4H-SiC (space group P63mc), Al on Si's site next to Sc on Si's site, 4H polytype, charge -1, spin 1/2, on the hexagonal site of Si and the quasi-cubic site of Si, about Cs symmetry, nucleus: Si with 4 C at 1.87 to 1.89 Å, 4.5 Å from the atom with the most spin, mean of 2 alike / HSE06 (remark: the isotropic part lacks core polarization) / Si-29 contact hyperfine constant -7.13 MHz / axial component b of the ²⁹Si hyperfine tensor (A∥ = a + 2b) -2.09 MHz
diamond cubic Si, substitutional zinc atom adjacent to a substitutional selenium atom, charge +1, spin 1/2, about Cs symmetry, nucleus: Si with 4 Si at 2.36 to 2.37 Å, 3.82 Å from the atom with the most spin, mean of 2 alike / r²SCAN on HSE06 geometries (remark: probably depends on the cell's size; the isotropic part lacks core polarization) / Si-29 contact hyperfine constant -10.1 MHz / axial component b of the ²⁹Si hyperfine tensor (A∥ = a + 2b) -3.87 MHz